DFT results

1. ZnAl2Se4 in I-4: r2SCAN aa component of the lattice thermal conductivity tensor at 300 K (BTE with r2SCAN force constants) 8.73 W/m-K, κL along b at 300 K (r2SCAN, phonon BTE) 8.73 W/m-K, κL along c at 300 K (r2SCAN-BTE) 10.68 W/m-K, r2SCAN BTE mean free path Λ50 at 50% thermal conductivity accumulation at 300 K 123.1 nm, average lattice thermal conductivity κL at 300 K without isotope scattering (Boltzmann transport equation, r2SCAN) 9.73 W/m-K, four-phonon scattering fraction for heat-carrying modes at 300 K from the Boltzmann transport equation with r2SCAN 7.0 %
2. Zr₃FeCo₈ in R3m, no. 160: r2SCAN largest atom-resolved magnetic moment 3.16 μ_B, net magnetization 0.92 T, absolute DOS spin polarization at EF 21 %, energy change from FM to the most stable non-FM ordering 24 meV per magnetic atom
3. PbIn2S4 in Pnma: strained cells' stresses (r²SCAN+rVV10) longitudinal elastic modulus (AMSET input) 108 GPa
4. Zn3MnS4 in I-42m, temperature: 300: r²SCAN+rVV10 four-phonon scattering fraction for heat-carrying modes at 300 K from the Boltzmann transport equation with r2SCAN 23.2 %, r2SCAN BTE mean free path Λ50 at 50% thermal conductivity accumulation at 300 K 280.3 nm
5. Ba₂Sr₅B₄S₁₃ in C2/c, no. 15: AMSET (on r²SCAN's bands) electron drift mobility in the photodiode 1.5 cm²/Vs, hole mobility in the photodiode 0.3 cm²/Vs
6. CaY2S3 in P-3m1: phonons alone in r²SCAN, at 300 K electron MFP at 300 K (r²SCAN, incl. SOC correction if any) 5.5 nm, intrinsic (phonon-limited) resistivity ρe-ph at T = 300 K (r²SCAN plus SOC correction, if any) 48.97 μΩ cm
7. Ga₂S₃ in P3̄m1, no. 164: HSE06+D3 calculated Eg^dir 2.84 eV, mass density 4.00 g/cm3, E_hull (compound itself excluded from the hull) 59 meV atom⁻¹ [expt.: Ga2S3 (Cc): band gap = 2.8 eV; Ga2S3 (β): density = 3.63 g/cm³ (300 K)]
8. hexagonal ZnTiO₃: r²SCAN+rVV10 with independent particles and HSE06's gap, at 589 nm optical birefringence at λ = 589 nm (provided ħω is below the direct bandgap) 0.163, n at 589 nm (for ħω < direct Eg) 2.27